Ta2OsB2 [P4/mnc]
functional: r2SCAN meta-GGA
elongation of the equilibrium shape: 1
flatness of the equilibrium shape: 1.02
share of the equilibrium shape on its main form of face: 45 %
mean surface energy of the equilibrium shape: 2.973 J/m²
formation energy of a 5 nm particle: -0.430 eV per atom
sphericity of the equilibrium shape: 0.95

hexagonal WSi2
functional: r2SCAN meta-GGA
elongation of the equilibrium shape: 1
flatness of the equilibrium shape: 1.05
share of the equilibrium shape on its main form of face: 33 %
mean surface energy of the equilibrium shape: 2.043 J/m²
formation energy of a 5 nm particle: -0.029 eV per atom
sphericity of the equilibrium shape: 0.97

Mg2SiO4 [Fd-3m, no. 227]
functional: r2SCAN meta-GGA
remark: with most of the surface rearranged
elongation of the equilibrium shape: 1
flatness of the equilibrium shape: 1
share of the equilibrium shape on its main form of face: 61 %
mean surface energy of the equilibrium shape: 1.75 J/m²
formation energy of a 5 nm particle: -2.911 eV per atom
sphericity of the equilibrium shape: 0.962

Sc4TlS2 [Cmcm, no. 63]
functional: r2SCAN meta-GGA
elongation of the equilibrium shape: 1.19
flatness of the equilibrium shape: 1.02
share of the equilibrium shape on its main form of face: 53 %
mean surface energy of the equilibrium shape: 1.009 J/m²
formation energy of a 5 nm particle: -1.213 eV per atom
sphericity of the equilibrium shape: 0.90

Zn2SnS4 [I-42m, no. 121]
functional: r²SCAN+rVV10
elongation of the equilibrium shape: 1.21
flatness of the equilibrium shape: 1
mean surface energy of the equilibrium shape: 0.53 J/m²
formation energy of a 5 nm particle: -0.630 eV per atom
sphericity of the equilibrium shape: 0.87

Sc5Te6 [C2/m, no. 12]
functional: r2SCAN meta-GGA
elongation of the equilibrium shape: 1
flatness of the equilibrium shape: 1.02
share of the equilibrium shape on its main form of face: 66 %
mean surface energy of the equilibrium shape: 0.365 J/m²
formation energy of a 5 nm particle: -1.308 eV per atom
sphericity of the equilibrium shape: 0.81

AgCd2AlTe4 [I-42m, no. 121]
functional: r²SCAN+rVV10
elongation of the equilibrium shape: 1
flatness of the equilibrium shape: 1
share of the equilibrium shape on its main form of face: 44 %
mean surface energy of the equilibrium shape: 0.42 J/m²
formation energy of a 5 nm particle: -0.347 eV per atom
sphericity of the equilibrium shape: 0.94

9R-BaRuO3 [R-3m, no. 166]
functional: r2SCAN meta-GGA
elongation of the equilibrium shape: 1.28
flatness of the equilibrium shape: 1
share of the equilibrium shape on its main form of face: 50 %
mean surface energy of the equilibrium shape: 0.935 J/m²
formation energy of a 5 nm particle: -1.937 eV per atom
sphericity of the equilibrium shape: 0.91

Fe6ZnInN2 [Fm-3m, no. 225]
functional: r²SCAN+rVV10
elongation of the equilibrium shape: 1
flatness of the equilibrium shape: 1
mean surface energy of the equilibrium shape: 1.742 J/m²
formation energy of a 5 nm particle: 0.110 eV per atom
sphericity of the equilibrium shape: 0.97

Nb2B [I4/mcm]
functional: r2SCAN meta-GGA
elongation of the equilibrium shape: 1
flatness of the equilibrium shape: 1.06
share of the equilibrium shape on its main form of face: 39 %
mean surface energy of the equilibrium shape: 2.89 J/m²
formation energy of a 5 nm particle: -0.198 eV per atom
sphericity of the equilibrium shape: 0.97

CaLa3Te4 [Cmmm, no. 65]
functional: r²SCAN+rVV10
elongation of the equilibrium shape: 1.05
flatness of the equilibrium shape: 1.007
mean surface energy of the equilibrium shape: 0.56 J/m²
formation energy of a 5 nm particle: -1.666 eV per atom
sphericity of the equilibrium shape: 0.81

wolframite-type ScNbO4 [P2/c, no. 13]
functional: r2SCAN meta-GGA
elongation of the equilibrium shape: 1.223
flatness of the equilibrium shape: 1.2
share of the equilibrium shape on its main form of face: 23 %
mean surface energy of the equilibrium shape: 1.16 J/m²
formation energy of a 5 nm particle: -3.252 eV per atom
sphericity of the equilibrium shape: 0.93

Ti2BN [Cmcm]
functional: r2SCAN meta-GGA
elongation of the equilibrium shape: 1.03
flatness of the equilibrium shape: 1.027
share of the equilibrium shape on its main form of face: 68 %
mean surface energy of the equilibrium shape: 2.12 J/m²
formation energy of a 5 nm particle: -1.257 eV per atom

Y3U2O10 [C2/m]
functional: r2SCAN meta-GGA
elongation of the equilibrium shape: 1.14
flatness of the equilibrium shape: 1.08
share of the equilibrium shape on its main form of face: 58 %
mean surface energy of the equilibrium shape: 0.86 J/m²
formation energy of a 5 nm particle: -3.662 eV per atom
sphericity of the equilibrium shape: 0.84

wolframite-type MgWO4
functional: r2SCAN meta-GGA
elongation of the equilibrium shape: 1.086
flatness of the equilibrium shape: 1.47
share of the equilibrium shape on its main form of face: 24 %
mean surface energy of the equilibrium shape: 0.88 J/m²
formation energy of a 5 nm particle: -2.586 eV per atom
sphericity of the equilibrium shape: 0.90

SrAg5In7 [Imm2, no. 44]
functional: r²SCAN+rVV10
elongation of the equilibrium shape: 1.01
flatness of the equilibrium shape: 1.01
share of the equilibrium shape on its main form of face: 21 %
mean surface energy of the equilibrium shape: 0.865 J/m²
formation energy of a 5 nm particle: -0.055 eV per atom
sphericity of the equilibrium shape: 0.97

YCoGe [Pnma, no. 62]
functional: r2SCAN meta-GGA
elongation of the equilibrium shape: 1.27
flatness of the equilibrium shape: 1.061
mean surface energy of the equilibrium shape: 1.31 J/m²
formation energy of a 5 nm particle: -0.441 eV per atom
sphericity of the equilibrium shape: 0.92

GdNiGa4 [Cmcm, no. 63]
functional: r2SCAN meta-GGA
elongation of the equilibrium shape: 1.05
flatness of the equilibrium shape: 1.023
mean surface energy of the equilibrium shape: 1.16 J/m²
formation energy of a 5 nm particle: -0.400 eV per atom
sphericity of the equilibrium shape: 0.94

triclinic Mg2B2O5
functional: r2SCAN meta-GGA
elongation of the equilibrium shape: 1.26
flatness of the equilibrium shape: 1.58
share of the equilibrium shape on its main form of face: 44 %
mean surface energy of the equilibrium shape: 0.814 J/m²
formation energy of a 5 nm particle: -2.777 eV per atom
sphericity of the equilibrium shape: 0.79

Mn13Ge2 [P-1, no. 2]
functional: r²SCAN+rVV10
elongation of the equilibrium shape: 1.08
flatness of the equilibrium shape: 1.124
share of the equilibrium shape on its main form of face: 27 %
mean surface energy of the equilibrium shape: 1.66 J/m²
formation energy of a 5 nm particle: 0.146 eV per atom

Nb5AlSn2 [I4/mcm]
functional: r2SCAN meta-GGA
elongation of the equilibrium shape: 1
flatness of the equilibrium shape: 1.02
share of the equilibrium shape on its main form of face: 27 %
mean surface energy of the equilibrium shape: 1.98 J/m²
formation energy of a 5 nm particle: -0.009 eV per atom
sphericity of the equilibrium shape: 0.98

Cu2Sn [P4/nmm]
functional: r²SCAN+rVV10
remark: with most of the surface rearranged
elongation of the equilibrium shape: 1
flatness of the equilibrium shape: 1.22
share of the equilibrium shape on its main form of face: 33 %
mean surface energy of the equilibrium shape: 1.189 J/m²
formation energy of a 5 nm particle: 0.161 eV per atom
sphericity of the equilibrium shape: 0.96

Mg14ZnAl [P-6m2, no. 187]
functional: r2SCAN meta-GGA
elongation of the equilibrium shape: 1
flatness of the equilibrium shape: 1.09
mean surface energy of the equilibrium shape: 0.68 J/m²
formation energy of a 5 nm particle: 0.128 eV per atom
sphericity of the equilibrium shape: 0.93
share of the equilibrium shape on {0001}: 22.5 %

ZrTi6Sn4 [R-3m, no. 166]
functional: r²SCAN+rVV10
elongation of the equilibrium shape: 1.01
flatness of the equilibrium shape: 1
share of the equilibrium shape on its main form of face: 22 %
mean surface energy of the equilibrium shape: 1.71 J/m²
formation energy of a 5 nm particle: -0.219 eV per atom
sphericity of the equilibrium shape: 0.95